First-principles data

[rev-vdW-DF2//r2SCAN+rVV10] bare Ru(0001), reaction Ru(tmm)(CO)3 → Ru(tmm)(CO)2* + CO* (Ru(tmm)(CO)3 = tricarbonyl(trimethylenemethane)ruthenium) at a full inhibitor layer of ethanethiol (bound by EtSH → C2H5S* + ½ H2; 6.3 per nm²), less one molecule per cell,, 1.57 nm² cell (remark: not checked against measurements; the inhibitors move aside, over an unknown barrier; the top may be a constrained point on the way into the layer): apparent barrier (transition state vs. separated reactants) = 1.78 eV, transition-state destabilization by the inhibitor (positive if raised), inhibited minus uninhibited surface at their respective best sites = 5.12 eV
[r2SCAN+rVV10] amorphous Al2O3 with 7.2 OH per nm², reaction O-H* + GaMe3 → O-GaMe2* + CH4 (GaMe3 = trimethylgallium) at a full inhibitor layer of aniline (bound by aniline + OH* → C6H6N* + H2O; 4.5 per nm²), less one molecule per cell,, 1.11 nm² cell (remark: not checked against measurements; a higher saddle may lie on the way; one patch of a glass that a learned potential made; the slab has a lower form): apparent barrier (transition state vs. separated reactants) = 0.33 eV, ΔE‡ (from the adsorbed state) = 1.27 eV, transition-state destabilization by the inhibitor (positive if raised), inhibited minus uninhibited surface at their respective best sites = 1.23 eV
[HSE06-D3(BJ)//r2SCAN+rVV10] amorphous HfO2 film surface with an areal OH density of 6.7/nm², reaction [C5H9O2]* + Hf(NMe2)4 → NMe2* + [C5H9O2]Hf(NMe2)3* (Hf(NMe2)4 = tetrakis(dimethylamido)hafnium) at a full inhibitor layer of pivalic acid (bound by tBuCOOH + OH* → C5H9O2* + H2O; 3.3 per nm²), surface cell area 1.19 nm² (remark: not checked against measurements; a higher saddle may lie on the way; an unconfirmed saddle; one patch of a glass that a learned potential made): apparent barrier (transition state vs. separated reactants) = 1.29 eV, ΔE‡ (from the adsorbed state) = 1.95 eV
[rev-vdW-DF2//r2SCAN+rVV10] amorphous SiO2 film surface with an areal OH density of 4.1/nm², reaction [CO2]H* + RuO4 → [CO2]ORuO2(OH)* at a full inhibitor layer of HCOOH (bound by HCOOH + OH* → CHO2* + H2O; 4.1 per nm²), surface cell area 1.45 nm² (remark: not checked against measurements; an unconfirmed saddle; one patch of a glass that a learned potential made; the slab has a lower form): apparent barrier (transition state vs. separated reactants) = 0.26 eV, ΔE‡ (from the adsorbed state) = 0.75 eV
[optB88-vdW//r2SCAN+rVV10] clean W(110), reaction Hf(OtBu)4 → Hf(OtBu)3* + OtBu* (Hf(OtBu)4 = tetrakis(tert-butoxo)hafnium) at a full inhibitor layer of butanal (bound by butanal → C4H7O* + ½ H2; 4.0 per nm²), less one molecule per cell,, surface cell area 1.48 nm² (remark: not checked against measurements; from a constrained structure, not a true saddle): apparent barrier (transition state vs. separated reactants) = 1.82 eV, ΔE‡ (from the adsorbed state) = 3.27 eV, transition-state destabilization by the inhibitor (positive if raised), inhibited minus uninhibited surface at their respective best sites = 4.24 eV
[r2SCAN+rVV10] hydroxylated monoclinic ZrO2 (-111) surface with a bridging OH density of 4.5 nm⁻², reaction O-H* + Hf(NMe2)4 → O-Hf(NMe2)3* + HNMe2 (Hf(NMe2)4 = tetrakis(dimethylamido)hafnium) at a full inhibitor layer of bis(dimethylamino)dimethylsilane (bound by SiMe2(NMe2)2 + H* → SiC4H12N* + C2H7N; 2.3 per nm²), less one molecule per cell,, surface cell area 1.33 nm² (remark: not checked against measurements): apparent barrier (transition state vs. separated reactants) = -1.53 eV, ΔE‡ (from the adsorbed state) = 0.46 eV, transition-state destabilization by the inhibitor (positive if raised), inhibited minus uninhibited surface at their respective best sites = 0.94 eV, reaction energy to the adsorbed products, relative to the separated reactants = -2.09 eV, net reaction energy with reactants and products at infinite separation = -2.54 eV
[HSE06-D3(BJ)//r2SCAN+rVV10] amorphous Si3N4 with 4.3 NH2 and 4.3 NH per nm², reaction [C4H7O2]* + Ru(EtCp)2 → EtCp* + [C4H7O2]Ru(EtCp) (Ru(EtCp)2 = bis(ethylcyclopentadienyl)ruthenium) at a full inhibitor layer of butanoic acid (bound by nPrCOOH + NH2* → C4H7O2* + NH3; 4.3 per nm²), less one molecule per cell,, 1.16 nm² cell (remark: not checked against measurements; from a constrained structure, not a true saddle; its edge-sharing tetrahedra may be unusually reactive; one patch of a glass that a learned potential made; the slab has a lower form): apparent barrier (transition state vs. separated reactants) = 4.88 eV, ΔE‡ (from the adsorbed state) = 5.66 eV
[r2SCAN+rVV10] clean (100) surface of TiN, reaction HexSH → C6H13S* + H* (by S-H scission, with the H going to the surface's N; HexSH = hexanethiol), surface cell area 1.16 nm² (remark: this method missed its lab check on barriers): apparent barrier (transition state vs. separated reactants) = -1.05 eV